rev-vdW-DF2 predicts that atomic H adsorbed on Ru(0001) precovered with 1.9 (EtCp) per nm² (1.59 nm² cell) (remark: this method missed its lab check on clean surfaces; the clean surface's cell may differ in width) has a shift in adsorption energy vs. the clean surface (positive if weaker) of 0.01 eV.
optB88-vdW//rev-vdW-DF2 gives MoH2Cp2 adsorbed on Mo(110) precovered with 11.4 O per nm² (1.75 nm² cell) (remark: the same calculation in rev-vdW-DF2 missed its lab check on clean surfaces; an adsorbed state may be short-lived; it may split as it lands; the layer has a lower arrangement that the search missed; it binds differently on the clean surface) a shift in adsorption energy vs. the clean surface (positive if weaker) of 1.01 eV.